| crystal | case | theory | remark | result |
|---|---|---|---|---|
| Ru substituted at the Hf position in non-crystalline Hf41Si11N48 | mean over sites | RPBE on r2SCAN geometries | not checked against measurements; a learned potential made the glass; the electronic state varies in some hops; some hops don't start from their lowest state; sites were chosen for an easy hop of the host's atom | energy barrier for hopping into an adjacent Hf vacancy 1.15 eV |
| W substituted at the Hf position in non-crystalline Hf41Si11N48 | mean over sites | RPBE on r2SCAN geometries | not checked against measurements; a learned potential made the glass; the electronic state varies in some hops; sites were chosen for an easy hop of the host's atom | energy barrier for hopping into an adjacent Hf vacancy 1.53 eV; vacancy-assisted diffusion activation energy measured from the Hf self-diffusion value (difference of migration barriers, less the binding to the vacancy) 0.16 eV |
| Ag substituted at the Hf position in non-crystalline Hf41Si11N48 | mean over sites | PBEsol on r2SCAN geometries | not checked against measurements; a learned potential made the glass; some hops end in hardly any well; sites were chosen for an easy hop of the host's atom | energy barrier for hopping into an adjacent Hf vacancy 0.30 eV |
| Rh substituted at the Hf position in non-crystalline Hf41Si11N48 | mean over sites | r2SCAN | not checked against measurements; a learned potential made the glass; some hops don't start from their lowest state; sites were chosen for an easy hop of the host's atom | energy barrier for hopping into an adjacent Hf vacancy 0.87 eV |